Computed values

compound; case; functional; remark; result
molybdenum (110) (clean starting surface, added hydrogen coverage 21.5 nm⁻²); recoil ejection of MoH from the surface, kick along the outward normal to the entire MoH group with the ligands it shares with neighbours, 10 Mo–Mo, 3 Mo–H and 1 H–Mo surface bonds, Mo 1.17 Å beneath the top atom, cell area 0.84 nm², 0 K; r2SCAN+rVV10 on r2SCAN geometries; the same calculation in r2SCAN missed its lab check on differences between elements' cohesive energies; frozen-geometry removal energy E_rem of neutral MoH 9.49 eV
rearranged form of bare monoclinic HfO2(001), then modified (added HCl: 8.5 per nm²); recoil ejection of HCl from the surface, 1.06 nm² cell at 0 K, HCl (no covalent bonds to the surface, Cl highest) kicked as a whole along the outward normal; HSE06 on r2SCAN geometries; not checked against measurements; frozen-geometry removal energy E_rem of neutral HCl 0.09 eV
pristine GaAs(110); recoil ejection of As from the surface, kick 50° from the outward normal at a random open azimuth to the outermost As, which has 3 As-Ga bonds to the surface, 1.35 nm² cell at 0 K; HSE06 on r2SCAN geometries; not checked against measurements; rigid dissociation energy for loss of neutral As (no atoms relaxed) 5.70 eV
GaN(0001) with three F for every four top Ga atoms; recoil ejection of N from the surface, momentum imparted along the outward normal to N lying 2.34 Å below the uppermost atom and held to the surface by 4 N-Ga bonds, 1.05 nm² surface cell at 0 K; r2SCAN+rVV10 on r2SCAN geometries; not checked against measurements; rigid dissociation energy for loss of neutral N (no atoms relaxed) 8.82 eV
initially bare TiN(100), then modified (N replaced by O: 5.6 per nm²); recoil ejection of TiO from the surface, kick along the outward normal to the group TiO as a whole with ligands that it shared with its neighbours, which has 3 Ti-N, 1 Ti-O and 4 O-Ti bonds to the surface and whose Ti lies 0.27 Å below the highest atom, 0.71 nm² cell at 0 K; r2SCAN+rVV10 on r2SCAN geometries; not checked against measurements; frozen-geometry removal energy E_rem of neutral TiO 12.13 eV
reconstructed OH-terminated amorphous Al₂O₃ after addition of HCl at 3.6 per nm²; recoil ejection of Cl from the surface, kick along the outward normal to the Cl atom, which has no covalent bonds to the surface and is outermost, 1.11 nm² cell at 0 K; RPBE on r2SCAN geometries; "not checked against measurements; it's an ion on the surface but leaves neutral, so this includes moving an electron; a learned potential made the glass"; rigid dissociation energy for loss of neutral Cl (no atoms relaxed) 5.10 eV
initially clean Ge(100)-p(2×2) (asymmetric dimers) with 3.1 HCl/nm² added; recoil ejection of H from the surface, momentum imparted along the outward normal to H lying 0.52 Å below the uppermost atom and held to the surface by 1 H-Ge bond, 1.28 nm² surface cell at 0 K; PBEsol on r2SCAN geometries; the same calculation in r2SCAN missed its lab check on differences between elements' cohesive energies; rigid dissociation energy for loss of neutral H (no atoms relaxed) 3.15 eV
bare anatase TiO2(101); recoil ejection of O from the surface, kick along the outward normal to the O atom, which has 2 O-Ti bonds to the surface and is outermost, 1.16 nm² cell at 0 K; HSE06 on r2SCAN geometries; not checked against measurements; rigid dissociation energy for loss of neutral O (no atoms relaxed) 8.02 eV
initially bare Si(111), with adatoms and rest atoms (2×2), then modified (added H: 2.6 per nm²); recoil ejection of SiH from the surface, kick along the outward normal to the group SiH as a whole, which has 3 Si-Si bonds to the surface and whose Si lies 2.86 Å below the highest atom, 1.54 nm² cell at 0 K; r2SCAN+rVV10 on r2SCAN geometries; the same calculation in r2SCAN missed its lab check on differences between elements' cohesive energies; frozen-geometry removal energy E_rem of neutral SiH 7.16 eV
rearranged form of amorphous InGaZnO4 with OH, then modified (OH replaced by Br: 5.2 per nm²); recoil ejection of GaBr from the surface, kick along the outward normal to the group GaBr as a whole with ligands that it shared with its neighbours, which has 4 Ga-O and 1 Br-In bonds to the surface and whose Ga lies 2.33 Å below the highest atom, 1.16 nm² cell at 0 K; r2SCAN; "not checked against measurements; a learned potential made the glass"; frozen-geometry removal energy E_rem of neutral GaBr 9.45 eV
initially bare Al(111), then modified (added Cl: 4.8 per nm²); recoil ejection of AlCl from the surface, kick along the outward normal to the group fragment of 1 Al and 1 Cl as a whole, which has 3 Al-Cl bonds to the surface and whose Al lies 2.08 Å below the highest atom, 0.83 nm² cell at 0 K; RPBE on r2SCAN geometries; the same calculation in r2SCAN missed its lab check on differences between elements' cohesive energies; frozen-atom removal energy (to take neutral fragment of 1 Al and 1 Cl far away with every atom frozen) 4.72 eV
originally bare monoclinic ZrO₂(-111) on which O has been replaced by 2 F at 0.8 per nm²; recoil ejection of ZrF from the surface, ZrF with its bridging ligands kicked collectively along the outward normal, 5 Zr–O + 1 Zr–F + 1 F–Zr bonds to the surface, Zr depth 1.15 Å below the top atom, cell area 1.33 nm², 0 K; RPBE on r2SCAN geometries; not checked against measurements; frozen-geometry removal energy E_rem of neutral ZrF 18.62 eV
copper (111) (clean starting surface, added iodine coverage 4.6 nm⁻²); recoil ejection of I from the surface, PKA: outermost I with 3 I–Cu bonds to the surface, direction: outward normal, cell: 0.66 nm², temperature: 0 K; PBEsol on r2SCAN geometries; the same calculation in r2SCAN missed its lab check on differences between elements' cohesive energies; rigid dissociation energy for loss of neutral I (no atoms relaxed) 3.09 eV
Si₀.₅Ge₀.₅(100)-(2×1):H, one H per dimer atom, with an added O areal density of 6.5 nm⁻²; recoil ejection of SiH from the surface, T = 0 K, supercell area 1.22 nm², outward normal recoil of the whole SiH species, with its Si atom 1.21 Å deeper than the topmost atom and 3 Si–O bonds to the surface; r2SCAN+rVV10 on r2SCAN geometries; not checked against measurements; frozen-geometry removal energy E_rem of neutral SiH 14.57 eV
fluorinated bixbyite Y2O3(111), with 9.3 F per nm²; recoil ejection of O from the surface, momentum imparted along the outward normal to O lying 0.35 Å below the uppermost atom and held to the surface by 3 O-Y bonds, 1.94 nm² surface cell at 0 K; HSE06 on r2SCAN geometries; not checked against measurements; rigid dissociation energy for loss of neutral O (no atoms relaxed) 9.58 eV
initially bare MgO(100), then modified (O replaced by 2 F: 2.8 per nm²); recoil ejection of MgF from the surface, kick along the outward normal to the group MgF as a whole with ligands that it shared with its neighbours, which has 3 Mg-F and 1 F-Mg bonds to the surface and whose Mg is outermost, 1.41 nm² cell at 0 K; r2SCAN+rVV10 on r2SCAN geometries; not checked against measurements; frozen-geometry removal energy E_rem of neutral MgF 11.14 eV